DFT results

According to LDA (VWN), HfZr2Pt3Al3 [Amm2] (remark: doubtful: it includes the strain energy of another functional's geometry) has an E_mix (ref. HfPtAl and ZrPtAl, both P-62m) of -0.629 meV atom⁻¹.